Computed values

Crystal & Symmetry & Case & Theory & Remark & Result & experiment \\
\hline
(001) Rh₆SiAsP surface & Imm2 & - & RPBE & - & RPBE-calculated nitrogen adsorption energy ΔE_N* 0.14 eV; RPBE-calculated oxygen adsorption energy ΔE_O* 0.64 eV; ΔE_N* − ΔE_O* (RPBE) -0.50 eV & - \\
NiAs-type PtBi & - & - & r2SCAN+rVV10 & - & crystallographic density D_x 14.79 g/cc; energy relative to the most stable decomposition products -55 meV atom⁻¹; E_coh 4.60 eV/atom; DOS at E_F 0.44 per eV per atom & - \\
Si: the Si(001) surface with 1 B, 1 C, 1 Si and 1 H added, structure d967dc & - & - & r²SCAN & - & total energy change from the initial state -2.08 eV & - \\
Na2BaMg(PO4)2 & P-3m1 & - & DD-r2SCANH with spin-orbit coupling & - & smallest vertical gap relative to the band gap E_g, both from DD-r2SCANH 0.04 eV & - \\
(10-14) La₂SF₄ surface & R-3m & - & r²SCAN & - & surface energy σ 0.70 J/m^2 & - \\
NaInF₄ (sodium indium fluoride) & I4₁/amd & - & HSE06 & - & computed E_gap 5.96 eV & - \\
MoAs (molybdenum arsenide) & P-6m2 & - & r²SCAN & - & net magnetization 0.00 Bohr magnetons per atom & - \\
Hf₂Ga intermetallic & I4/mcm & (211)-oriented surface & r2SCAN+rVV10 & - & vacuum work function 4.29 eV & - \\
BaRu₂B₂ (barium ruthenium boride) & Fddd & (111)-oriented surface & r²SCAN & - & surface energy σ 1.04 J/m^2 & - \\
ZrCuSiP & P4/nmm & - & r²SCAN & - & volume per atom 15.2 Å³ per atom & - \\
(11-1) ThN₂H₂ surface & P2₁/c & - & r2SCAN+rVV10 & - & E_vac − E_VBM 4.47 eV & - \\
HKMG stack (TaC gate, 1.4 nm HfO₂ HK, 0.4 nm SiO₂ IL, contact plane containing 3 Ru, O plane containing 2 N) & - & - & drift-diffusion with the PBEsol barrier (HSE06 oxide band edges) & - & V_th 0.128 V; channel charge per unit area 13.2 10¹²/cm² & - \\
SrCd₂I₆ (strontium cadmium iodide) & P-31m & (10-10)-oriented surface & r2SCAN+rVV10 & - & surface energy σ 0.18 J/m^2 & - \\
Bi₂MgGeO₆ & R3 & - & DD-r2SCANH with spin-orbit coupling & - & computed E_gap 4.35 eV & - \\
InGeAsO₆ & P312 & - & r2SCAN+rVV10 & - & conduction-band density of states effective mass 0.25 mₑ; lightest principal electron mass 0.25 mₑ; maximum directional electron effective mass 0.27 mₑ; splitting between the lowest and next conduction bands at the conduction band minimum 4.05 eV; hole density-of-states effective mass 15.20 mₑ; smallest principal effective mass of holes 1.91 mₑ & - \\
HfNBr & P4/nmm & - & r2SCAN+D4 & - & crystallographic density D_x 6.17 g/cc & - \\
Li₂WO₄ (lithium tungsten oxide) & Fd-3m & - & PBE & - & computed E_gap 4.74 eV & Li2WO4 (R-3): optical gap 4.1 eV (direct-transition Tauc fit, Kubelka-Munk Tauc plot) \\
La₂Ni₅C₃ (lanthanum nickel carbide) & P4/mbm & (110)-oriented surface, ISPIN = 1 & r²SCAN & - & surface energy σ 1.95 J/m^2 & - \\
TlV₆S₈ (thallium vanadium sulfide) & P-3 & ISPIN = 1 & r²SCAN & - & enthalpy of formation -1.11 eV/atom & - \\
CsCo₃O₆ (cesium cobalt oxide) & P-31m & - & r²SCAN & - & computed minimum direct band gap 0.54 eV & - \\
solid solution of 50 mol% GaSb in AlSb, Zn-doped at a level of 10^17.6 cm⁻³, after growth at 500 °C with anion share 0.55 & - & - & r2SCAN & in holes, at the solubility limit & log10 doping limit (cm⁻³) 20.42 & - \\
MoS₂ monolayer with 2 extra Mo and 1 extra Pd (model 547479) & - & - & r²SCAN & - & total energy change from the initial state -3.91 eV & - \\
La₃PS₃ & R3c & - & r²SCAN & - & net magnetization 0.00 Bohr magnetons per atom & - \\
Al2O3: α-Al2O3 with 1 C, 1 N and 1 O added, and 2 Al removed, in charge state −1, structure b2dd98 & - & - & PBEsol & - & total energy change from the initial state -0.94 eV & - \\
DyZrSb (dysprosium zirconium antimonide) & I4/mmm & - & r2SCAN+rVV10 & 4f moments left out; the magnetic order is undecided & net magnetization 0.05 Bohr magnetons per atom & - \\
Pr₂Ni₃As₄ (praseodymium nickel arsenide) & P-4m2 & - & r²SCAN & - & crystallographic density D_x 7.67 g/cc; energy relative to the most stable decomposition products 20 meV atom⁻¹; DOS at E_F 0.39 per eV per atom & - \\
Ni₄SiP & P-6 & - & r²SCAN & - & enthalpy of formation -0.52 eV/atom & - \\
Ho₂CF₂ & P-3m1 & - & r²SCAN & 4f levels left out & computed E_gap 1.45 eV & - \\
lone Ti in Y2O3 at Δμ(O) = −3.3 eV & - & - & HSE06 & - & relaxation energy of the first added electron 1.12 eV; vertical trap depth of the first electron 3.07 eV; binding energy E_b 0.000 eV & - \\
Ho₂Ni₂In intermetallic & Cmmm & Hᵢ defect & r²SCAN & 4f moments left out & binding energy of an extra hydrogen atom to the host lattice 0.39 eV; effective volume of one added hydrogen atom 3.0 Å^3; Δμ_tot of the cell upon incorporation of a single H atom 0.00 μB & - \\
silicon–germanium containing 28% germanium and 10^19.91 gallium atoms/cm³, annealed at 300 °C following growth at 760 °C in a hydrogen ambient of 10^−1 bar & - & - & r2SCAN & - & log₁₀ of the valence-band hole concentration in cm⁻³ 19.91; acceptor binding energy 0.0310 eV; decimal logarithm of the solubility in atoms per cubic centimetre 20.28; supersaturation Δμ -0.165 eV & - \\
Mg₅Cu₃Sb₅ (magnesium copper antimonide) & Imm2 & - & r²SCAN & - & crystallographic density D_x 5.41 g/cc; E_coh 2.87 eV/atom; DOS at E_F 0.307 per eV per atom & - \\